reaction Cu(hfac)(cod)* → Cu(hfac)* + cod* on Al-terminated θ-CuAl2(001) precovered with 13.7 H per nm², 1.83 nm² cell, cod: 1,5-cyclooctadiene, hfac: hexafluoroacetylacetonate
functional: RPBE//rev-vdW-DF2
remark: the barrier may be too high, as the path starts above the reactants' lowest state; the surface itself rearranges; the layer rearranges into a higher form than its reference, and a lower one may exist; may include a further rebuilding of the surface; the path may rise further; any barrier to entering the layer is left out; only an estimate, as no saddle converged; further bonds break past the saddle
apparent activation energy relative to the gas-phase reactant: 0.57 eV

reaction AlH2(Cp)* → AlH(Cp)* + H* on Al-terminated NiAl(100)
functional: r2SCAN+rVV10//rev-vdW-DF2
remark: the same calculation in rev-vdW-DF2 missed its lab check
apparent activation energy relative to the gas-phase reactant: -3.01 eV

the reaction Ru(tmm)(CO)3* → Ru(CH2C(CH)CH2)(CO)3* + H* on Ru(0001) precovered with 7.5 CO per nm², 1.59 nm² cell, tmm: trimethylenemethane
functional: RPBE//rev-vdW-DF2
apparent activation energy relative to the gas-phase reactant: 1.89 eV
coverage-induced shift of the transition-state energy from its clean-surface value, both relative to the gas phase: 2.37 eV

bond scission in IrCl(CO)3* to give IrCl(CO)2* and CO* on Ir(111) with a pre-existing C2H5 adlayer of density 3.9 nm⁻², supercell area of 1.03 nm²
functional: RPBE//rev-vdW-DF2
remark: the layer rearranges into a higher form than its reference, and a lower one may exist
apparent activation energy relative to the gas-phase reactant: 0.63 eV
coverage-induced shift of the transition-state energy from its clean-surface value, both relative to the gas phase: 2.17 eV